r²SCAN+rVV10 gives As1 Cu1 Fe1 I1 in #8 a ρ of 5.91 g cm⁻³, an energy relative to competing phases of 265 meV per atom and a crystal binding energy relative to isolated atoms of 3.32 eV/atom.

diffusion Monte Carlo on cohesion (with LDA's fixed nodes) gives Ba1 I6 Mg1 Na2 in #4 a DMC cohesive energy of 2.95 eV/atom.

r²SCAN+rVV10 predicts that Sb1 Se4 Y1 in #8 has a ρ of 5.39 g cm⁻³, an energy relative to competing phases of 17 meV per atom and a crystal binding energy relative to isolated atoms of 4.02 eV/atom.

r²SCAN+U+rVV10 gives N2 O6 Ti1 in #2 a mean atomic volume of 12.4 Å3/atom.

r²SCAN predicts that the (22-41) surface of Ni12Ga7GeAs4 in P-6m2 (no spin) has a surface energy σ of 1.32 J m⁻².

r²SCAN predicts that Mg3 O5 Sr2 in #12 has a heat of formation of -2.85 eV/atom.

r²SCAN gives O1 S1 Zn2 in #122 a shear modulus of 39 GPa and a Young's modulus of elasticity of 104 GPa.

r²SCAN+rVV10 gives Au1 Ba2 F3 Mn1 Te2 in #164 a ρ of 6.11 g cm⁻³ and a crystal binding energy relative to isolated atoms of 4.56 eV/atom.

r²SCAN predicts that TiW7 in Im-3m has a net magnetization of 0.00 μB per atom.

r²SCAN predicts that Fe4 Ge3 in #164 (remark: the magnetic order is undecided) has a largest site-resolved magnetic moment of 2.46 Bohr magnetons, a μ_0M_s of 0.01 T, an absolute spin polarisation at the Fermi level of 4 % and an E(lowest non-FM order) − E(FM) of -17 meV per magnetic atom.

r²SCAN gives C2 Mo3 in #70 a mean atomic volume of 11.6 Å3/atom.

HSE06 gives Fr6 S1 Te2 in #189 a computed direct band gap of 1.88 eV.

r²SCAN+U predicts that RbLiFe2O4 in P1 has a ρ of 3.71 g cm⁻³ and an energy relative to competing phases of 108 meV per atom.

r²SCAN+U predicts that Ni2 O5 Zn1 Zr1 in #7 has a ρ of 6.18 g cm⁻³ and an energy relative to competing phases of 62 meV per atom.

r²SCAN predicts that Ba2 Ge1 Se5 Tl2 in #71 has a ρ of 5.95 g cm⁻³, an energy relative to competing phases of 213 meV per atom, a crystal binding energy relative to isolated atoms of 3.52 eV/atom and an electronic DOS g(E_F) of 0.10 per eV per atom.

r²SCAN+DMFT at 600 K with a fixed double counting, paramagnetic gives V3Mn6C in I4/mmm (double counting: fixed, bands: r2scan, kelvin: 600) an energy gap from paramagnetic DMFT of 0.0 eV, a largest screened local moment along one axis from paramagnetic DMFT of 1.55 Bohr magnetons and a maximum instantaneous local moment along a single axis (DMFT) of 2.52 Bohr magnetons.

r²SCAN gives FeNi2Au in I4/mmm a heat of formation of -0.06 eV/atom.

PET-MAD, harmonic, on a structure that the potential relaxed and DFT didn't predicts that O10 Y6 in #12 has a frequency of the softest zone-centre optic mode with a machine-learning interatomic potential (negative when imaginary) of 18 cm-1, a highest zone-centre mode wavenumber from an ML force field neglecting LO/TO splitting of 933 cm-1, a lowest cell-doubling zone-boundary phonon frequency (MLIP, imaginary modes shown as negative) of 9 cm-1, a largest imaginary phonon frequency from a machine-learning potential (given as negative, 0 if none) of 0 cm-1, an upper limit of the phonon spectrum predicted by an ML potential of 950 cm-1 and an average phonon frequency from a machine-learning interatomic potential of 324 cm-1.

r²SCAN predicts that Ba1 Fe4 Ge6 Ru2 Sr2 in #139 has a ρ of 6.49 g cm⁻³, an energy relative to competing phases of 90 meV per atom, a crystal binding energy relative to isolated atoms of 4.35 eV/atom and an electronic DOS g(E_F) of 0.51 per eV per atom.

r²SCAN+rVV10 gives MgAl2Se4 in Cmmm a computed E_gap of 1.68 eV.

r²SCAN+rVV10 predicts that ordered Sn0.5Ge0.5O2 in #63 has a heat of formation of -1.79 eV/atom.

r²SCAN gives the (001) surface of RbK2LiGe3Si in Pnma a surface energy σ of 0.26 J m⁻².

HSE06 fit to orders predicts that Cr2 O12 Si5 in #1 (transition: Néel) has a Curie-Weiss temperature from HSE06 energy mapping of -1125 K.

r²SCAN predicts that ZrMoGa3 in Cc (no spin) has a mean atomic volume of 16.3 Å3/atom.